DFT results

At the AK13 level, H8 O12 P2 Zn3 (space group P21/c, #14) shows an effective mass of electrons of 0.62 m_e.

According to HLE16, Br6 Cr1 Mg1 Rb1 (space group P312, #149) (remark: doubtful) has an effective mass of electrons of 8.54 m_e.

According to TASK, Cr1 Fr1 Se2 (space group R-3m, #166) has an effective mass of electrons of 0.38 m_e.

According to DFT-PBEsol, CuGaSi2O6 (space group R3) (at 5 GPa) has an effective mass of electrons of 0.37 m_e.

At the DFT-r2SCAN level, tin dioxide (space group I4/m, #87) (fixed PbO2 cell) shows an effective mass of electrons of 0.27 m_e. When unstrained SnO2 (P42/mnm) is measured, the electron mass is 0.3 m_e (density-of-states).

At the r²SCAN+D3(BJ)-ATM+SOC level, C6H6In2F2S4 (space group P-1, #2) (pressurized to 1 GPa) shows an effective mass of electrons of 0.67 m_e.

According to DFT-PBEsol, Al6BP7 (space group R3m) has an effective mass of electrons of 0.22 m_e.

According to DFT-PBEsol, Ga1 In1 Li2 Se4 (space group I-42m, #121) has an effective mass of electrons of 0.12 m_e.

According to TM, Al1 K1 S1 Se1 (space group P1, #1) has an effective mass of electrons of 0.31 m_e.

At the r²SCAN+D3(BJ) level, Mg1 O6 Sn5 (space group P4mm, #99) ((001) biaxial strain, ε = +2%) shows an effective mass of electrons of 0.37 m_e.

According to DFT (LDA), hexaiodobenzene (C6I6) ((001) biaxial strain, ε = -1.5%) has an effective mass of electrons of 0.69 m_e.

According to DFT-PBEsol, H4Hg2N2BrCl (space group Pmm2) (+1.2% biaxial strain in the (001) plane) has an effective mass of electrons of 0.55 m_e.

According to rSCAN, Al3 In1 P3 Sb1 (space group Pmm2, #25) (-1% strain applied along the [001] axis) has an effective mass of electrons of 0.33 m_e.

At the HISS level, Ba1 Ca1 Pb1 (space group P4/nmm, #129) shows an effective mass of electrons of 0.20 m_e.

At the DFT-r2SCAN level, tetragonal yttrium niobate (space group I41/a, #88) shows an effective mass of electrons of 2.22 m_e.

At the DFT-r2SCAN level, barium zincate (space group P3121, #152) ((10-10) biaxial strain, ε = -0.8%) shows an effective mass of electrons of 0.39 m_e.

According to DFT (LDA), chalcopyrite LiInTe2 (space group I-42d) has an effective mass of electrons of 0.19 m_e.

At the GLLB-SC level, Al1 Nb1 O6 Pb2 (space group Fm-3m, #225) (+2.4% uniaxial deformation along [110], cell otherwise fixed) (remark: doubtful) shows an effective mass of electrons of 0.72 m_e.

At the r²SCAN+D3(BJ) level, As1 Cl2 F1 (space group Cm, #8) (remark: doubtful: it relaxed to a cell whose proportions differ from the given one's by over 8%) shows an effective mass of electrons of 1.11 m_e.

At the DFT-r2SCAN level, Bi2WO6 (space group Aea2) (+2% biaxial strain in the (100) plane, other dimensions held) shows an effective mass of electrons of 1.23 m_e.

According to HSE06+D3, C9H11ClN2O (space group P-1, #2) (remark: doubtful) has an effective mass of electrons of 4.57 m_e.

According to DFT-PBEsol, Be1 Mg3 S2 Se2 (space group R3m, #160) has an effective mass of electrons of 0.24 m_e.

At the DFT-HSE06 level, Mg6 Se1 Te5 (space group C2/m, #12) ([001], [010] shear strain component = +1.2%) (remark: doubtful) shows an effective mass of electrons of 0.23 m_e.

According to DFT-PBEsol, Fr3 H1 I2 (space group P-3m1, #164) has an effective mass of electrons of 0.41 m_e.

According to DFT-r2SCAN, Ag2 Al1 Cl6 Na1 (space group R3, #146) (pressurized to 6 GPa) (remark: doubtful) has an effective mass of electrons of 0.39 m_e.

At the r²SCAN+rVV10 level, C6H12N2Te4Sn (space group C2/c, #15) (remark: doubtful) shows an effective mass of electrons of 1.60 m_e.

At the DFT-r2SCAN level, ZnAl4P4S (space group R3m) shows an effective mass of electrons of 0.35 m_e.

According to DFT (LDA), Al2 Ge1 Se1 (space group I-42d, #122) ((001) biaxial strain, ε = -1.6%) has an effective mass of electrons of 0.33 m_e.

At the DFT-PBEsol level, CsCrAs2S7 (space group C2) (remark: not the ground state) shows an effective mass of electrons of 0.35 m_e.

At the GLLB-SC level, orthorhombic tridymite (SiO2) (space group C2221) (+3.6% shear strain between [001] and [100]) shows an effective mass of electrons of 0.60 m_e. In experiments on SiO2 (amorphous), the electron mass is 0.5 m_e (film, tunnelling effective mass, thermally grown thin oxide, Fowler-Nordheim tunnelling).

According to DFT-HSE06, Ga2 O6 Sn1 Zn1 (space group R3, #146) (+1% strain applied along the [11-20] axis) has an effective mass of electrons of 0.24 m_e.

At the DFT-r2SCAN level, P4 Sn3 (space group P-43m, #215) ((111) in-plane biaxial strain of +1.6%, no out-of-plane cell relaxation) (remark: doubtful) shows an effective mass of electrons of 0.21 m_e.